Computed values

crystal  space group  method  result
SrCu7Zn5  Imm2  DFT-r2SCAN  real part of the relative permittivity at 633 nm -18; imaginary part of the dielectric function at 633 nm 12
Ag2TeF6  P4_2/mnm  DFT-r2SCAN  F 2p orbital occupancy per atom 5.6; occupied F 2p band center relative to the valence band maximum -4.82 eV